Crystal  Space group  Functional  Softest optical mode frequency at q = 0 (negative if unstable) [cm⁻¹]
AuInTe2  I-42d  PBEsol+SOC  24.71